DFT results

Au5Ag6Cu (space group Immm), neutral vacancy on the Au sublattice (site 3 of 3), 36-atom cell, chemical potentials of the pure elements
functional: DFT-r2SCAN
formation energy: 1.08 eV

Ba2AgZn4Ge3 (space group P-4m2), In substituting for Ag, 1 in 4
functional: DFT-HSE06
substitution energy: -0.37 eV

stibnite (antimony sulfide), substitutional Si impurity at the Sb site (3-fold site), 1 of 16 replaced
functional: r²SCAN+D3(BJ)
net spin moment of the cell: 1 μB
largest spin moment on one atom: 0.262 μB

Mg2ZnO3 (space group Cmc21), (100) slab, t_film = 9.8 Å
functional: DFT (LDA)
surface energy: 1.70 J/m²

Zr5CN4 (space group Immm)
functional: DFT-PBEsol
bulk modulus: 263 GPa

Pt2Al (space group Pnma)
functional: DFT-HSE06
elastic Debye temperature: 289.0 K

Sc4Rh3Cu (space group P4/mmm), (110) surface, 6.7 Å film
functional: r²SCAN+SOC
remark: doubtful: it includes the strain energy of another functional's geometry
surface energy: 1.63 J/m²

TiAl3 (space group I4/mmm), Hf substituting for Ti (site 1 of 2), 12.5% Hf
functional: DFT-PBEsol
density of states within about 0.4 eV of the Fermi level: 0.377 states/eV per atom

Pt4CuSe8 (space group R-3m), neutral Pt interstitial, 26-atom cell, chemical potentials of the pure elements
functional: DFT-r2SCAN
formation energy: 0.74 eV

Ba3Pt7B2 (space group C2/m), substitutional C impurity at the B site, 1 of 6 replaced
functional: EV93
density of states within about 0.4 eV of the Fermi level: 0.324 states/eV per atom

ScZr2Ni2 (space group P4/mbm), (100) slab, t_film = 10.9 Å
functional: DFT-PBEsol
density of states within about 0.2 eV of the Fermi level: 0.924 states/eV per atom

WIrO6 (space group Fm-3m), substitutional Mo impurity at the W site, 1 of 4 replaced
functional: DFT-HSE06
remark: doubtful: the cells may be in different spin or electronic states, so their differences needn't come from the stated change
density of states within about 0.4 eV of the Fermi level: 0.260 states/eV per atom